## amorphous In-Ga-Zn oxide (In:Ga:Zn = 3:2:1), Zn atom (neighbours O at 1.94, 1.94, 1.99 and 2.12 Å; nearest metal Ga at 3.03 Å), defect-free, quenched sample 3
LAK ΔSCF on r2SCAN geometries results
remark: not checked against measurements; a learned potential made the glass
core-level Zn 2p binding-energy shift (relative to its element's mean in the defect-free film): 0.21 eV